Simulation summary

CdGeP₂ (space group #160) | HSE | calculated band gap: 0.00 eV; vs measured: CdGeP2 (I-42d): band gap = 1.8 eV
Ta₄V₂FeRu (space group #123), 1/1 superlattice | WC | calculated band gap: 0.00 eV
CaCu2Sn2 (space group C2/m) | LDA | calculated band gap: 0.00 eV
Mg2Cd2CoCu3 (space group P4/mmm), 2 + 2 superlattice | r2SCAN-L | calculated band gap: 0.00 eV
LaCePt₈ (space group #123), 1/1 superlattice | GGA-PBEsol | calculated band gap: 0.00 eV
CsKCAs₂ (space group #8), 1/1 superlattice | LDA | calculated band gap: 1.37 eV
BaSrCd₂Sb₄ (space group #99), 3/3 superlattice | r²SCAN | calculated band gap: 0.00 eV
Ta2NiRh (space group P2/m), 2 + 2 superlattice | HSE | calculated band gap: 0.00 eV
Ca₂CdZnSe₂S₂ (space group #6), 2/2 superlattice | SCAN0 | calculated band gap: 3.49 eV
RbKH₂S₂O₆ (space group #1), 1/1 superlattice | TASK | calculated band gap: 6.34 eV
BaLiCuO2 (space group P-4m2), 2 + 2 superlattice | HSE | calculated band gap: 3.40 eV
AuZn₂ (space group #225) | HSEsol | calculated band gap: 0.00 eV